## Ga4AlAsPSb3 (space group P1)
DFT (r2SCAN) results
energy relative to the P1 order with 80% unlike pairs: 3.595 meV/atom